Q: What does DFT-r2SCAN give for Rh₂AlSi₂ (P3̄m1, trigonal)?
A: The formation energy is -0.73 eV/atom.

Task: estimate the DFT-r2SCAN result for KBiMo₂O₈ (P3̄m1, trigonal).
Answer: formation energy -2.01 eV/atom

Q: What does DFT-r2SCAN give for SrZnIn₆ (P4/mmm, tetragonal)?
A: The formation energy is -0.25 eV/atom.

Task: estimate the r²SCAN+rVV10 result for BiAuIn4Se8 (R3m).
Answer: formation energy -0.52 eV/atom

Q: What does DFT-r2SCAN give for NaLiMnSe₂ (P3m1, trigonal)?
A: The formation energy is -1.23 eV/atom.

Task: estimate the r²SCAN+rVV10 result for Na₂HfTe₃ (C2/m, monoclinic).
Answer: formation energy -1.09 eV/atom

Q: What does DFT-r2SCAN give for Nb₅Ru₆Sb (Immm, orthorhombic)?
A: The formation energy is -0.28 eV/atom.

Task: estimate the DFT-r2SCAN result for Ca2PtO4 (Imma).
Answer: formation energy -2.12 eV/atom